Q: What does HSE06 give for nitrogen substituting for oxygen together with added hydrogen near the amorphous HfO2/amorphous InGa3Zn2O8 interface (within non-crystalline InGa3Zn2O8, 2.3 Å from interface no. 1) (remark: one site in one model; includes a wider rearrangement of the stack; its depth differs with its charge; the passivant doesn't stay bonded at the defect; not checked against measurements)?
A: The binding energy (positive if bound) relative to interstitial H 4.9 Å into the amorphous InGa3Zn2O8 (Fermi level at the VBM of amorphous InGa3Zn2O8) is -0.62 eV and the binding energy (positive if bound) relative to interstitial H 4.9 Å into the amorphous InGa3Zn2O8 (Fermi level at mid-gap of amorphous InGa3Zn2O8) is -0.52 eV.